Calculated properties

Calculations on a self-supporting film (orientation (110), thickness 2.94 nm) of molybdenum disilicide (MoSi2) (I4/mmm) (thickness: 13 atomic layers, top-side adsorbate: ordered H at 5.6 atoms/nm², temperature: 300 K, transport direction: [1-1-1], partitioning: atomic-sphere projection) with r²SCAN yield a ballistic conductance projected onto layer 12 from the top (Mo + Si), normalized to the total of 6.2 % and a ballistic conductance projected onto layer 13 from the top (Mo + Si), normalized to the total of 27.1 %.